Calculated properties

C4H6 (#12), -1.5% biaxial strain in the (001) plane by SCC-DFTB+LJ (tight binding) (remark: doubtful) → m_e* 3.67 m₀
Mg4CoPd2Ag (#166) by PET-OMat-S (machine-learned potential) (remark: not the ground state) → mean atomic volume 16.2 Å³/atom
La5Ag2Sn (I4/mcm) by PBEsol → bulk modulus K 45 GPa
C18H16Cl2N4O2S2 (#2) by r2SCAN+D3(BJ) (remark: doubtful) → m_e* 2.56 m₀
TiNi6Si (#123) by HSE06 → heat of formation -0.41 eV per atom
Ti3VSiC2 (#63) by PBEsol → heat of formation -0.82 eV per atom
NiGaF5 (#71) by HSE06 → total magnetic moment per atom 0.29 μ_B/atom
Fe5Mn3 (#139) by BLYP → theoretical electronic band gap 0.00 eV